First-principles data

## ZnGaAsS in R3m, no. 160, Zn-site Li (Li_Zn)
DD-RSH-CAM results
transition level above valence band (0/-1): 0.04 eV
transition level below conduction band (0/-1): 2.15 eV

## Bi6TeO12 in R-3, no. 148, O interstitial (O_i)
r²SCAN+rVV10 with HSE06 band edges results
remark: further charges may be stable
transition level above valence band (+2/0): 0.42 eV
transition level below conduction band (+2/0): 3.11 eV
transition level above valence band (0/-2): 1.00 eV
transition level below conduction band (0/-2): 2.52 eV

## HfO2 in Pca21, Al on Hf's site next to Mg on Hf's site
PBE0 results
remark: the host may rearrange around Al_Hf–Mg_Hf(-1)
transition level above valence band (-1/-3): 2.19 eV

## InGeTe3 in R-3, no. 148, Te-site Br (Br_Te)
DD-RSH-CAM results
transition level above valence band (+1/-1): 1.11 eV
transition level below conduction band (+1/-1): 0.12 eV

## Ti2O(PO4)2 in P-1, no. 2, Ti-site Nb (Nb_Ti), 2i site at (0.28, 0.77, 0.15)
hybrid DFT (HSE06) results
remark: further charges may be stable
transition level above valence band (+1/0): 3.88 eV
transition level below conduction band (+1/0): 0.92 eV

## MgP2 in P43212, no. 96, P vacancy (V_P), site multiplicity 8, Wyckoff letter b, coordinates 0.02, 0.02, 0.63
r²SCAN with HSE06 band edges results
transition level above valence band (+1/0): 1.13 eV
transition level below conduction band (+1/0): 1.02 eV
transition level above valence band (0/-1): 1.27 eV
transition level below conduction band (0/-1): 0.89 eV

## Hg6Si2O7 in C2/m, N on O's site, site 4i at 0.19 0 0.88
r²SCAN with HSE06 band edges results
transition level above valence band (0/-1): 0.93 eV
transition level below conduction band (0/-1): 1.43 eV

## BaSb2O6 in P-31m, interstitial O
DD-RSH-CAM results
transition level above valence band (+1/0): 3.10 eV
transition level below conduction band (+1/0): 3.70 eV
transition level above valence band (0/-2): 5.56 eV
transition level below conduction band (0/-2): 1.24 eV